DFT results

cubic HfMoSi (hafnium molybdenum silicide) (F-43m, #216) (on the lattice of HfCoSi) was studied in GGA-PBE, where its Fermi velocity averaged over the Fermi surface equals 2.773 10⁵ m/s, its unscreened plasma energy averaged over polarisation directions equals 1.772 eV and its ⟨ρλ⟩ (orientational average) equals 47.35 10⁻¹⁶ Ω m².